Calculated properties

Ti5Ga2Sn in Fmmm, neutral Sn_{Ti} (site 3 of 3), supercell size: 32 atoms | PBEsol | mean density of states in a window of roughly ±0.4 eV centred on EF 1.134 states/eV per atom
Mo10Si5P in C2, neutral Mo_{Si} (next to 10 Mo), supercell size: 32 atoms | PBEsol | mean density of states in a window of roughly ±0.4 eV centred on EF 0.683 states/eV per atom
CaY2Al9 in R-3m, Sr substituting for Y, 1 in 8 | r2SCAN | mean density of states in a window of roughly ±0.4 eV centred on EF 0.424 states/eV per atom
BaPt4In6 in P-6m2, Pb_{In} (12-fold site), 1/18 substitution | optB88-vdW | mean density of states in a window of roughly ±0.4 eV centred on EF 0.366 states/eV per atom
ordered Si0.5Ge0.25Sn0.25 in Imm2 | LDA | mean density of states in a window of roughly ±0.4 eV centred on EF 0.085 states/eV per atom
HfZrTa2Ge2 in I4mm, neutral Zr_{Ta}, supercell size: 30 atoms | BEEF-vdW | mean density of states in a window of roughly ±0.4 eV centred on EF 0.538 states/eV per atom
Ba6Pt2Au in P-31m, La_{Ba}, 1/18 substitution | r2SCAN+SOC | mean density of states in a window of roughly ±0.4 eV centred on EF 0.700 states/eV per atom
TaMo3Ge7Si in Pm, neutral Mo-on-Ge antisite (next to 4 Ge, 3 Mo and 1 Ta), 24-atom cell | mBEEF | mean density of states in a window of roughly ±0.4 eV centred on EF 0.265 states/eV per atom
α-Ti, Ga_{Ti}, 1/36 substitution | PBEsol | mean density of states in a window of roughly ±0.4 eV centred on EF 1.245 states/eV per atom
MgInAl in I4mm, neutral Mg_{Al}, supercell size: 27 atoms | OFR2 | mean density of states in a window of roughly ±0.4 eV centred on EF 0.438 states/eV per atom
TaRuCu4 in F-43m | HSE06 | mean density of states in a window of roughly ±0.4 eV centred on EF 0.436 states/eV per atom
Sr2Ag3In6 in P-62m | PBEsol | mean density of states in a window of roughly ±0.4 eV centred on EF 0.403 states/eV per atom
Ag5Al3 in I4mm, Li_{Ag} (site 2 of 4), Li doping level: 20% | LDA | mean density of states in a window of roughly ±0.4 eV centred on EF 0.261 states/eV per atom
SrPtIn4 in P21/m, neutral O_{i}, supercell size: 24 atoms | PBEsol | mean density of states in a window of roughly ±0.4 eV centred on EF 0.358 states/eV per atom
Ta3MoC2 in P3m1, neutral Mo_{Ta} (site 1 of 3), supercell size: 24 atoms | MS0 | mean density of states in a window of roughly ±0.4 eV centred on EF 0.355 states/eV per atom
Hf2Pt9Sb in P4/mmm | r2SCAN | mean density of states in a window of roughly ±0.4 eV centred on EF 0.370 states/eV per atom